Computed values

crystal & space group & method & bandgap calculated with the PBEsol-1/2 method [eV] & experiment \\
\hline
ilmenite-type MgSnO3 & R-3 & PBEsol-1/2 & 4.87 & MgSnO3 (phase not stated): optical gap = 3.38 eV (film, direct allowed, spray-deposited from 1:1 Mg:Sn solution, annealed at 500 C, Tauc plot) \\